We ran PBEsol on SrZnSi2O6 (space group C2/c) and found that its volume per atom is 11.7 A^3/atom. When WGeSi2O8 (space group C2/m) is calculated with PBEsol, the volume per atom is 9.2 A^3/atom.